Calculated properties

Within r²SCAN+rVV10, RbGaSb2 (P21/m) is found to have a net spin moment of 0.00 μ_B/atom.

Within hybrid DFT (HSE06), ZrNiGe (Pnma, No. 62) is found to have a net spin moment of 0.00 μ_B/atom.

Cs4BeSb2 (R-3m, No. 166) was studied in r²SCAN+rVV10, where its net spin moment equals 0.00 μ_B/atom.

In2ZrBr3Cl3 (Cm, No. 8) was studied in r²SCAN+rVV10, where its net spin moment equals 0.00 μ_B/atom.

BaMgSnS4 (I222) was studied in r²SCAN+rVV10, where its net spin moment equals 0.00 μ_B/atom.

CaIrAl (Cmcm) was studied in DFT (r2SCAN), where its net spin moment equals 0.00 μ_B/atom.

Within hybrid DFT (HSE06), Th2HgP2O2 (P42/nmc) is found to have a net spin moment of 0.00 μ_B/atom.

Li5CuSn2 (I-42d, No. 122) was studied in DFT (r2SCAN), where its net spin moment equals 0.00 μ_B/atom.

Cu2ZnGeSe4 (I-4) was studied in DFT (r2SCAN), where its net spin moment equals 0.00 μ_B/atom.

Within HSE06+D3, bismuth bromide (R-3c, No. 167) is found to have a net spin moment of 0.00 μ_B/atom.

Within DFT (r2SCAN), TbFeC2 (Amm2, No. 38) (remark: 4f moments left out) is found to have a net spin moment of 0.00 μ_B/atom.

NaTh2S6 (Pmm2) was studied in r²SCAN+rVV10, where its net spin moment equals 0.00 μ_B/atom.

Within DFT (PBEsol), LiCuP (P4/nmm, No. 129) is found to have a net spin moment of 0.00 μ_B/atom.

KNa7Be4I16 (P-1, No. 2) was studied in r²SCAN+rVV10, where its net spin moment equals 0.00 μ_B/atom.

RhI2Br (C2/m, No. 12) was studied in r²SCAN+D4, where its net spin moment equals 0.00 μ_B/atom.

Within DFT (r2SCAN), Sr2H2Se (I4/mmm, No. 139) is found to have a net spin moment of 0.00 μ_B/atom.